crystal  space group  theory  remark  barrier for holes from GaAs by HSE06 [eV]
(0 0 1) TaErCa2O6 surface  P2_1/c  band alignment (HSE06, as a correction to r2SCAN)  from the mean of two faces 1.2 eV apart; about 1.1 eV more on a face of like energy; 4f levels left out  1.11